Task: estimate the r²SCAN result for a single tellurium impurity atom in chalcopyrite CuInSe$_{2}$ (remark: it replaces Se; with a chemical potential of -0.87 eV for the replaced atom).
Answer: enthalpy of solution from the pure element -0.36 eV

Q: What does r²SCAN give for a single lanthanum impurity atom in orthorhombic Mo$_{2}$RuB$_{2}$ [#58] (remark: it replaces Mo; with a chemical potential of -0.34 eV for the replaced atom)?
A: The enthalpy of solution from the pure element is 2.57 eV.

Q: What does r²SCAN give for a single gallium impurity atom in delta-Ni$_{2}$Si (remark: it replaces Si; with a chemical potential of -1.27 eV for the replaced atom)?
A: The enthalpy of solution from the pure element is -0.80 eV.

Q: What does r²SCAN give for a single aluminum impurity atom in NbMn$_{2}$ Laves phase (remark: it replaces Mn; with a chemical potential of -0.08 eV for the replaced atom)?
A: The enthalpy of solution from the pure element is -1.04 eV.